Q: What does r²SCANh give for cubic Sc4Pt4Bi3Sb (space group P-43m) (remark: doubtful: it includes the strain energy of another functional's geometry)?
A: The ScPtSb–ScPtBi mixing energy (F-43m endmembers as reference) is 2.149 meV per atom.